{"compound": "ordered YSe0.25S0.75", "space_group": "P63/mmc", "method": "DFT-r2SCAN", "crystal elongation from the Wulff construction": 1.1, "flatness of the equilibrium crystal shape": 1, "area fraction of the dominant facet family in the Wulff shape [%]": 47, "average surface energy γ_avg of the Wulff particle [J m-2]": 0.94, "E_form (5 nm NP) [eV atom⁻¹]": -2.048, "sphericity of the equilibrium crystal shape": 0.95}